Computed values

Compound; System; Functional; Remark; Quadrupole coupling C_Q of ¹¹⁵In [MHz]
InGaZnO4 quenched into the amorphous state at 270 K ps⁻¹; "In atom (bonded to 5 O; 3.94 Å from the defect) at interstitial H (charge +1; as a hydroxyl; nearest metals Ga at 2.4 Å, Ga at 2.6 Å, In at 2.7 Å, In at 2.8 Å and Ga at 2.9 Å)"; HSE06 on r2SCAN geometries; "such values missed their lab check, which had only other elements; a learned potential made the glass"; 381